DFT results

Compound & Case & Method & Remark & Quadrupole coupling C_Q of ¹⁷O [MHz] & Field-gradient asymmetry η \\
\hline
amorphous InGaZnO4 of low density (4.75 g/cm³) & O atom (bonded to 1 Ga and 3 Zn at 1.85 to 2.18 Å), defect-free, quenched sample 3 & r2SCAN & such values missed their lab check; a learned potential made the glass & -3.18 & 0.81 \\